Simulation summary

rhombohedral CdSnTe2 in R-3m, at 3 GPa
functional: LDA
density of states N(E) averaged over approximately EF ± 0.2 eV: 0.291 states/eV per atom
mean magnitude of the group velocity on the Fermi surface: 7.153 10⁵ m/s

MgCu2-type Al2Sc
functional: LDA
density of states N(E) averaged over approximately EF ± 0.2 eV: 0.618 states/eV per atom

alpha-CrO4Sr2 in I4/mmm
functional: r2SCAN
density of states N(E) averaged over approximately EF ± 0.2 eV: 0.373 states/eV per atom
spin polarization around the Fermi energy: 100 %
largest atomic spin magnetic moment: 1.643 Bohr magnetons

monoclinic GePtSb2Se4Te in Cm
functional: PBEsol
density of states N(E) averaged over approximately EF ± 0.2 eV: 0.452 states/eV per atom

hexagonal AlPbZr4 in P-6m2
functional: PBEsol
density of states N(E) averaged over approximately EF ± 0.2 eV: 0.831 states/eV per atom

SSeTi, two-dimensional crystal
functional: LDA
density of states N(E) averaged over approximately EF ± 0.2 eV: 0.266 states/eV per atom

Mn2Fe2CoNi3 in P4mm
functional: PBEsol
remark: doubtful
density of states N(E) averaged over approximately EF ± 0.2 eV: 1.201 states/eV per atom
spin polarization around the Fermi energy: 23.93 %

Li3Al2 in R-3m, +3.6% biaxial strain in the (11-20) plane, other dimensions held
functional: r2SCAN
density of states N(E) averaged over approximately EF ± 0.2 eV: 0.189 states/eV per atom
strain energy per atom: 11.55 meV per atom
average in-plane stress (tensile positive): 3.234 GPa

orthorhombic B4Fe2Mo in Immm, -0.75% uniaxial strain along [001]
functional: LDA (VWN)
density of states N(E) averaged over approximately EF ± 0.2 eV: 0.561 states/eV per atom
spin polarization around the Fermi energy: -56.20 %
largest atomic spin magnetic moment: 0.646 Bohr magnetons

RuPt2NiSi4 in Pm
functional: LDA
density of states N(E) averaged over approximately EF ± 0.2 eV: 0.369 states/eV per atom

Ga2CO in P3m1, -1% uniaxial strain along [11-20]
functional: PBEsol
density of states N(E) averaged over approximately EF ± 0.2 eV: 0.123 states/eV per atom
strain energy per atom: 0.650 meV per atom
σ (uniaxial, tension positive): -1.730 GPa

rhombohedral C2HfZr in R-3m, -1% biaxial strain in the (0001) plane
functional: PBEsol
density of states N(E) averaged over approximately EF ± 0.2 eV: 0.153 states/eV per atom
mean magnitude of the group velocity on the Fermi surface: 5.745 10⁵ m/s
strain energy per atom: 4.109 meV per atom
average in-plane stress (tensile positive): -5.373 GPa

rhombohedral As2B4GaN3 in R3m
functional: PBEsol
density of states N(E) averaged over approximately EF ± 0.2 eV: 0.053 states/eV per atom

TaCr3Si4 in R3, +3% uniaxial strain along [0001], other dimensions held
functional: PBE
density of states N(E) averaged over approximately EF ± 0.2 eV: 0.914 states/eV per atom

tetragonal CoGe6Ni2 in I4/mmm
functional: r2SCAN+rVV10
density of states N(E) averaged over approximately EF ± 0.2 eV: 0.293 states/eV per atom

costibite (CoSSb), at 5 GPa
functional: LDA
remark: doubtful
density of states N(E) averaged over approximately EF ± 0.2 eV: 0.169 states/eV per atom

trigonal CMoNbSi in P3m1, on the lattice of WMoCSi
functional: PBE
density of states N(E) averaged over approximately EF ± 0.2 eV: 0.709 states/eV per atom
mean magnitude of the group velocity on the Fermi surface: 2.699 10⁵ m/s

hexagonal S2SbSe2Ta in P-6m2, -0.5% uniaxial strain along [11-20]
functional: PBE+D3(BJ)
density of states N(E) averaged over approximately EF ± 0.2 eV: 0.594 states/eV per atom
strain energy per atom: 0.214 meV per atom
σ (uniaxial, tension positive): -0.620 GPa

orthorhombic S4SnV in Cmmm, at 1 GPa
functional: PBEsol
density of states N(E) averaged over approximately EF ± 0.2 eV: 0.393 states/eV per atom
spin polarization around the Fermi energy: 64.60 %
largest atomic spin magnetic moment: 1.070 Bohr magnetons

TaMnPb2Si2 in C2/m
functional: WC
density of states N(E) averaged over approximately EF ± 0.2 eV: 0.589 states/eV per atom
spin polarization around the Fermi energy: -28.11 %
largest atomic spin magnetic moment: 3.679 Bohr magnetons

rhombohedral Ca2GeHg3 in R-3m, +2% uniaxial strain along [11-20]
functional: PBE
density of states N(E) averaged over approximately EF ± 0.2 eV: 0.487 states/eV per atom
strain energy per atom: 1.192 meV per atom
σ (uniaxial, tension positive): 0.698 GPa

Nb2C in P-3m1, +2.4% biaxial strain in the (0001) plane, other dimensions held
functional: PBE
density of states N(E) averaged over approximately EF ± 0.2 eV: 0.495 states/eV per atom
strain energy per atom: 25.67 meV per atom
average in-plane stress (tensile positive): 11.63 GPa

hexagonal Co6TaV in P-6m2, at 8 GPa
functional: WC+SOC
density of states N(E) averaged over approximately EF ± 0.2 eV: 0.876 states/eV per atom

rhombohedral Al2BiRuSe6 in R3, at 5 GPa
functional: PBEsol
density of states N(E) averaged over approximately EF ± 0.2 eV: 0.446 states/eV per atom

Ge2Ga2Se5 in P-3m1
functional: LDA
density of states N(E) averaged over approximately EF ± 0.2 eV: 0.194 states/eV per atom

tetragonal Ge2Hf3 in P4/mbm
functional: TPSS
density of states N(E) averaged over approximately EF ± 0.2 eV: 0.679 states/eV per atom

monoclinic AgCu5Sn2 in Pm, +1.6% uniaxial strain along [001]
functional: LDA
density of states N(E) averaged over approximately EF ± 0.2 eV: 0.254 states/eV per atom
strain energy per atom: 0.706 meV per atom
σ (uniaxial, tension positive): 1.042 GPa

orthorhombic Si2TiZr in Pmc2_1, +2% uniaxial strain along [100], other dimensions held
functional: LDA
density of states N(E) averaged over approximately EF ± 0.2 eV: 0.288 states/eV per atom
strain energy per atom: 4.977 meV per atom
σ (uniaxial, tension positive): 5.209 GPa

rhombohedral ClNi3PY2 in R3m
functional: PBE
density of states N(E) averaged over approximately EF ± 0.2 eV: 0.506 states/eV per atom

trigonal AsHg2I in P3m1
functional: r2SCAN
density of states N(E) averaged over approximately EF ± 0.2 eV: 0.280 states/eV per atom
mean magnitude of the group velocity on the Fermi surface: 6.860 10⁵ m/s

orthorhombic MoSi4Ti3 in Pmmm, -1.5% biaxial strain in the (010) plane
functional: r2SCAN
density of states N(E) averaged over approximately EF ± 0.2 eV: 0.538 states/eV per atom
average in-plane stress (tensile positive): -4.887 GPa

delta2-MoN, +1.5% uniaxial strain along [1-100]
functional: PBE
density of states N(E) averaged over approximately EF ± 0.2 eV: 0.480 states/eV per atom
mean magnitude of the group velocity on the Fermi surface: 6.745 10⁵ m/s
strain energy per atom: 3.020 meV per atom
σ (uniaxial, tension positive): 6.711 GPa